DFT results

According to vdW-DF-C09, tetragonal FeCo₅ in P4/mmm has a magnetic moment of 1.7 μB/atom.

According to r²SCAN, the (110) surface of V2RhPt3 in Pmm2 (6.6 Å film) has a work function of 5.1 eV.

At the r2SCAN+D3(BJ) level, a sheet of TaSiTe in P4/nmm (3 layers) shows a calculated band gap of 0.0 eV.

At the r²SCAN level, the (110) surface of orthorhombic Ni₂CuAl in Pmmm (4.1 Å thin film) shows a mean distance to the nearest neighbour of 2.400 Å, a distance between the film's outermost nuclei of 2.370 Å and a shortest distance between two atoms of 2.396 Å.

At the GGA-PBEsol level, the (110) surface of tetragonal Ga₂GeSe in I4̄2d (4.0 Å thin film) shows a surface energy of 0.5 J/m2.

At the GGA-PBEsol level, the (110) surface of cubic yttrium hexaboride in Pm3̄m (8.6 Å thin film) shows a density of states within about 0.2 eV of the Fermi level of 0.260 states/eV per atom.

At the HSE level, the (110) surface of tetragonal RbAuC₂ in P4/mmm (9.5 Å thin film) shows a mean distance to the nearest neighbour of 1.923 Å, a distance between the film's outermost nuclei of 6.418 Å and a shortest distance between two atoms of 1.235 Å.

According to r2SCAN+SOC, monoclinic Ca₂PtAu in P2₁/m has a density of states within about 0.2 eV of the Fermi level of 0.347 states/eV per atom.

At the HSE level, TiCu2Ag6 in Immm (remark: doubtful: the run may have ended in a false, metastable or unconverged electronic or spin state) shows a density of states within about 0.4 eV of the Fermi level of 0.318 states/eV per atom, a spin polarisation near the Fermi level of 10.19 % and a largest spin moment on one atom of 1.549 μB.

At the r²SCAN level, a neutral Ca vacancy (VCa) in cubic CaPd₃S₄ in Pm3̄n (32-atom simulation cell, with respect to the elemental phases) shows a formation energy of 6.9 eV.

According to HISS, the (010) surface of double perovskite LiLa₂NbO₆ (11.5 Å thin film) has an ionization potential of 7.0 eV.

According to PET-OMat-S (machine-learned potential), a neutral H vacancy (VH) (site 2 of 4) in orthorhombic aluminum hydride in Cmcm (72-atom cell, Al-rich growth conditions) has a formation energy of 0.9 eV.

According to r²SCAN, tetragonal ordered In₀.₂₅Ga₀.₇₅ in I4/mmm has a density of states within about 0.2 eV of the Fermi level of 0.354 states/eV per atom and a mean Fermi velocity of 15.76 10⁵ m/s.

According to GGA-PBEsol, Bi replacing Se (BiSe) (site 3 of 7) in rhombohedral Cd₅Zn₂Se₇ in R3m (on 1 of 21 sublattice sites) (remark: doubtful: the moment doesn't fit the electron count, so bands are partly filled on this k-mesh) has a net spin moment of the cell of 0.750 μB and a largest spin moment on one atom of 0.145 μB.

At the r²SCAN level, neutral vanadium on the Ir site in hexagonal Zr₂V₃Ir in P6₃/mmc (36-site supercell) shows a mean outward shift of the defect site's first shell of neighbours of -0.012 Å and a largest shift of a host atom of 0.017 Å.

According to HSE12, monoclinic Ti₄Ge₂SnPb in P2/m has a volume of 19 Å³/atom.